Calculated properties

1. Zr3HfCN3 (P4mm), neutral Zr on the Hf site, 32-atom cell: rev-vdW-DF2 N(E) within ~0.4 eV of EF 0.291 states/eV per atom